Computed values

HSE06 run on CsHg₂InSe₄ (cesium mercury indium selenide) (I222), (001) face, 13.8 Å thin film finished: mean distance to the nearest neighbour = 2.644 Å, distance between the film's outermost nuclei = 12.88 Å, shortest distance between two atoms = 2.454 Å
r²SCAN run on MgSc₂Zn intermetallic (P4/mmm), (110) face, 7.0 Å thin film finished: surface energy = 1.27 J/m2
LDA run on Zr₆GaBi₂ intermetallic (P6̄2m), neutral missing zirconium atom (12-fold site), relative to the pure elements, supercell of 27 atoms (remark: doubtful: it includes the strain energy of another functional's geometry) finished: formation energy = 2.85 eV
PBEsol run on Mg₂PtSn intermetallic (P4/mmm), substitutional aluminum impurity at the platinum site, 1-in-8 replacement finished: substitution energy = 1.63 eV
HSE03 run on BrCaI₂K (P2₁/m) finished: calculated band gap = 4.82 eV
vdW-DF2 run on VAlO₃ (vanadium aluminum oxide) (P2₁/m), (100) face, 4.9 Å thin film (remark: not the ground state) finished: electron affinity = 4.52 eV
HSE06 run on Cs₂F₅MoO, (100) thin film, ~10 Å thick ({110} of the parent cubic lattice), outermost F replaced by Br finished: electron affinity = 3.75 eV
B3LYP run on Ge2Mg2Se2STe (Cm) finished: calculated band gap = 1.63 eV
r²SCAN+rVV10 run on Ca₃Ni₄Si₄ (calcium nickel silicide) (I4̄3m), neutral missing calcium atom, relative to the pure elements, supercell of 33 atoms finished: formation energy = 2.44 eV
WC run on YRu₂Ga₂B (yttrium ruthenium gallium boride) (P4/mmm), neutral ruthenium-on-gallium antisite defect, relative to the pure elements, supercell of 24 atoms (remark: doubtful: it includes the strain energy of another functional's geometry) finished: formation energy = 2.25 eV
HSE06 run on Ta6Mo (I4/mmm) (remark: doubtful: it includes the strain energy of another functional's geometry) finished: formation energy = -0.06 eV/atom
HSE06 run on Co₅Se₈ (cobalt selenide) (F4̄3m), (001) face, 14.5 Å thin film finished: density of states within about 0.2 eV of the Fermi level = 0.232 states/eV per atom
TASK run on InAl2NP2 (I-4m2), (100) surface, 5.6 Å film finished: electron affinity = 3.88 eV
r²SCAN+rVV10 run on Hf₃SnTe₄ (hafnium tin telluride) (I4mm) finished: shear modulus (Hill average) = 26.63 GPa, Young's modulus (Hill average) = 65.63 GPa, Poisson's ratio (Hill average) = 0.232
rVV10 run on MnCoO₄ (manganese cobalt oxide) (C2/m) (remark: doubtful) finished: lowest optical phonon at the zone centre (negative if imaginary) = 188.7 cm⁻¹
LDA run on chalcopyrite AgInSe₂, (110) face, 4.3 Å thin film finished: calculated band gap = 1.79 eV [experiment: bulk AgInSe2 (I-42d): band gap = 1.23 eV (approximate)]